Sn8AuPt3 [R-3, no. 148], at 6 GPa | mBEEF | density of states N(E) averaged over approximately EF ± 0.4 eV: 0.461 states/eV per atom
AlAu6Co [P4/mmm, no. 123] | r2SCAN (remark: not the ground state) | density of states N(E) averaged over approximately EF ± 0.4 eV: 0.545 states/eV per atom | largest single-site spin moment (m_max): 2.135 Bohr magnetons
InSbS3Se [P1, no. 1] | rSCAN | electron effective mass m*: 0.41 m₀
SrZrTeO6 [P312] | N12 | reciprocal of the direction-averaged inverse hole effective mass: 5.364 m₀ | G_VRH: 43.16 GPa | VRH-averaged elastic modulus E: 112.0 GPa | C11: 213.1 GPa | C12: 108.3 GPa